First-principles data

crystal; symmetry; system; method; remark; ionization potential [eV]
BeSnSb2; I-42d; (110) surface, 14.9 Å film; v2-sregTM; -; 4.7
Mg5S4Se; I4/mmm; (100) surface, 5.6 Å film; DFT (r2SCAN); -; 4.2
GaAl4PAs4; Imm2; (010) surface, 10.0 Å film; hybrid DFT (HSE06); -; 5.8
Sc2Se3; R-3m; sheet, 2 layers; vdW-DF; -; 6.4
InGaSe2; C2/m; sheet, 2 layers; SCAN+rVV10; -; 5.8
Bi2Sb4Se4Te5; Cm; two-dimensional structure, 2 layers; HISS; doubtful; 5.1
(10-10) InAl2P2As surface; P6_3mc; 3.5 Å film; DFT (r2SCAN); -; 5.3
(100) NaBGeO4 surface; I-4; 4.8 Å film; vdW-DF-cx; -; 5.8
AcFBrI; R3m; sheet, 3 layers; TASK; doubtful; 6.8
(110) CsZnInP2 surface; C2/m; 11.9 Å film; HISS+SOC; -; 3.7
(010) GdScO3 surface; P2_1/m; 7.7 Å film; HSE12s; -; 5.8
Rb2TlBr3; Immm; (100) surface, 9.5 Å film; HSE12; -; 5.9